Calculated properties

Task: estimate the SevenNet-l3i5 (machine-learned potential) result for hexagonal La$_{2}$PtP$_{2}$ (P6$_{3}$/mmc).
Answer: bulk modulus B$_{0}$ 91 GPa

Task: estimate the PBEsol result for trigonal Al$_{6}$N$_{2}$P$_{3}$As (P3m1).
Answer: bulk modulus B$_{0}$ 99 GPa

Task: estimate the PBEsol result for cubic VAu$_{3}$ (Pm$\bar{3}$m) (on the lattice of VPt3).
Answer: bulk modulus B$_{0}$ 319 GPa

Task: estimate the PET-OMat-S (machine-learned potential) result for monoclinic Pt$_{3}$SiGe$_{4}$ (Pm).
Answer: bulk modulus B$_{0}$ 108 GPa